DFT results

- NiLaO₄ [P1̄]: CHGNet 0.3.0 (machine-learned potential) lowest optical phonon at the zone centre (negative if imaginary) 70.35 cm⁻¹
- NiAs-type NbS [P63/mmc], +1.5% biaxial strain in the (10-10) plane: MACE-MPA-0 (machine-learned potential) lowest optical phonon at the zone centre (negative if imaginary) 108.8 cm⁻¹